First-principles data

- Ge<sub>2</sub>AsP, two-dimensional crystal: PBE+D3(BJ) CBM depth below vacuum 3.7 eV
- MgSc6HfO12 (C2): GGA-PBE V/N 14 Å³/atom
- HfZrTaSe<sub>6</sub>, neutral Se vacancy defect (next to 1 Hf and 2 Zr) in a sheet, 27-atom cell, from the pure elements: GGA-PBE (remark: doubtful: it includes the strain energy of another functional's geometry) defect formation enthalpy ΔH<sub>f</sub> 2.8 eV
- FeTaSe<sub>4</sub> (Cm, #8), two-dimensional crystal, 1 layer: r2SCAN+rVV10 D(E) averaged from about 0.2 eV below to about 0.2 eV above E<sub>F</sub> 0.238 states/eV per atom